According to r2SCAN, hexagonal Sr6GaN5 [P63/mcm, #193] has a Frohlich mass (hole) of 2.4 m_e and a Frohlich mass (electron) of 0.34 m_e.

At the r2SCAN level, trigonal Ba2(BO3)I [P-3m1, #164] shows a Frohlich mass (hole) of 2.6 m_e and a Frohlich mass (electron) of 0.45 m_e.

According to r2SCAN, cubic perovskite RbMgF3 [Pm-3m, #221] has a Frohlich mass (hole) of 4.4 m_e and a Frohlich mass (electron) of 0.48 m_e.

According to r2SCAN, olivine Mg2SiO4 has a Frohlich mass (hole) of 2.5 m_e and a Frohlich mass (electron) of 0.43 m_e.

According to r2SCAN, YBi(PO4)2 [I-4m2] has a Frohlich mass (hole) of 1.1 m_e and a Frohlich mass (electron) of 1.1 m_e.

At the r2SCAN level, monoclinic PbTi2O6 [C2/m, #12] shows a Frohlich mass (hole) of 2.7 m_e and a Frohlich mass (electron) of 0.74 m_e.

According to r2SCAN, rhombohedral Y6MoO12 [R-3, #148] has a Frohlich mass (hole) of 3.5 m_e and a Frohlich mass (electron) of 9.6 m_e.

At the r2SCAN level, Na3AlP2 [Ibam] shows a Frohlich mass (hole) of 2.3 m_e and a Frohlich mass (electron) of 0.50 m_e.

According to r2SCAN, chalcopyrite CdSiAs2 has a Frohlich mass (hole) of 0.22 m_e and a Frohlich mass (electron) of 0.077 m_e.

At the r2SCAN level, hexagonal Li2O2 shows a Frohlich mass (hole) of 5.3 m_e and a Frohlich mass (electron) of 1.1 m_e.

According to r2SCAN, monoclinic ScAl7N8 [Cm, #8] has a Frohlich mass (hole) of 3.5 m_e and a Frohlich mass (electron) of 0.32 m_e.

At the r2SCAN level, β-CaB4O7 shows a Frohlich mass (hole) of 4.5 m_e and a Frohlich mass (electron) of 2.1 m_e.